Formula  Symmetry  Theory  Result
NSeZr  P-3m1  r²SCAN  density 5.91 g/cm³; cohesive energy 5.72 eV/atom; states at Fermi level 0.195 per eV per atom
caesium hexafluorobromate  R-3  r²SCAN  density 3.78 g/cm³; energy above competing phases -68 meV/atom; cohesive energy 2.50 eV/atom
Pt3Tl4  R-3m  r²SCAN  density 14.42 g/cm³; energy above competing phases 47 meV/atom; cohesive energy 3.74 eV/atom; states at Fermi level 0.38 per eV per atom
CuGaTa  Cmcm  r²SCAN  density 12.27 g/cm³; energy above competing phases -6 meV/atom; cohesive energy 5.15 eV/atom; states at Fermi level 0.32 per eV per atom
ZrH  P4/nmm  vdW-DF3-opt2  density 5.89 g/cm³; energy above competing phases 88 meV/atom; states at Fermi level 0.60 per eV per atom
La3Na3Pb2Se8  C222  r²SCAN  density 5.54 g/cm³; energy above competing phases 5 meV/atom; cohesive energy 4.24 eV/atom
KCu2Se2  I4/mmm  GGA-PBEsol  density 5.21 g/cm³; states at Fermi level 0.50 per eV per atom
BeClI  Cmmm  r2SCAN+rVV10  density 3.44 g/cm³; cohesive energy 3.38 eV/atom
LiLaBeSi  R3m  r²SCAN  density 4.02 g/cm³; cohesive energy 3.82 eV/atom
BaCs4Sb2  R3m  r²SCAN  density 4.24 g/cm³; energy above competing phases 83 meV/atom; cohesive energy 2.06 eV/atom
LuOI  P4/nmm  r2SCAN+rVV10  density 7.81 g/cm³; energy above competing phases -92 meV/atom; cohesive energy 5.92 eV/atom
CaNaP  Pmc21  GGA-PBEsol  density 2.26 g/cm³
GeMg2P4Sn  I-4  r²SCAN  density 3.21 g/cm³; energy above competing phases 7 meV/atom; cohesive energy 3.42 eV/atom
AlGeSe  R-3m  r2SCAN+rVV10  density 4.08 g/cm³; energy above competing phases 12 meV/atom; cohesive energy 4.08 eV/atom
AgCsTe2Zn  P21/c  r2SCAN+rVV10  density 6.06 g/cm³; energy above competing phases 27 meV/atom; cohesive energy 2.81 eV/atom
CsAlAs2O7  P21/c  r2SCAN+rVV10  density 4.43 g/cm³; energy above competing phases -8 meV/atom; cohesive energy 4.79 eV/atom
AgTl  Pm-3m  r²SCAN  density 11.33 g/cm³; energy above competing phases 158 meV/atom; cohesive energy 2.32 eV/atom; states at Fermi level 0.32 per eV per atom
C4CuN3  Ima2  r²SCAN  density 2.24 g/cm³; energy above competing phases 432 meV/atom; cohesive energy 5.66 eV/atom
CsGaSiTe4  I-4  r²SCAN  density 4.39 g/cm³; cohesive energy 3.04 eV/atom
rubidium aluminum molybdate  P-3m1  r2SCAN+rVV10  density 3.69 g/cm³; energy above competing phases -9 meV/atom; cohesive energy 5.73 eV/atom
Ti2Cu2In  P4/mbm  r²SCAN  density 7.19 g/cm³; energy above competing phases 34 meV/atom; cohesive energy 4.10 eV/atom; states at Fermi level 0.25 per eV per atom
AlY3  Pm-3m  r2SCAN+rVV10  density 4.48 g/cm³; energy above competing phases 60 meV/atom; cohesive energy 4.39 eV/atom; states at Fermi level 0.80 per eV per atom
F6SiSn  P1  GGA-PBEsol  density 3.95 g/cm³
Ag4Sb2Sr  R-3m  r²SCAN  density 7.69 g/cm³; states at Fermi level 0.12 per eV per atom
N4Ta3  Pm-3m  r²SCAN  density 12.73 g/cm³; energy above competing phases 162 meV/atom; cohesive energy 7.29 eV/atom; states at Fermi level 0.20 per eV per atom
CuLi2PSi  Amm2  GGA-PBE  density 3.18 g/cm³; energy above competing phases 316 meV/atom; cohesive energy 3.11 eV/atom; states at Fermi level 0.32 per eV per atom
Lu2S  R-3m  r²SCAN  density 9.10 g/cm³; energy above competing phases 41 meV/atom; cohesive energy 5.21 eV/atom; states at Fermi level 0.74 per eV per atom
CErRu3  Pm-3m  r²SCAN  density 11.49 g/cm³; energy above competing phases -27 meV/atom; states at Fermi level 0.44 per eV per atom
thallium hexafluoroantimonate  R-3  r2SCAN+rVV10  density 5.95 g/cm³; energy above competing phases -167 meV/atom; cohesive energy 3.81 eV/atom
Cu4Te4I  Immm  r2SCAN+rVV10  density 6.78 g/cm³; energy above competing phases 35 meV/atom; cohesive energy 3.18 eV/atom; states at Fermi level 0.36 per eV per atom
Ba2Pt  P-3m1  GGA-PBEsol  density 6.08 g/cm³; states at Fermi level 0.43 per eV per atom
B2CoY  Pnma  r²SCAN  density 6.18 g/cm³; energy above competing phases 79 meV/atom; cohesive energy 5.79 eV/atom; states at Fermi level 0.22 per eV per atom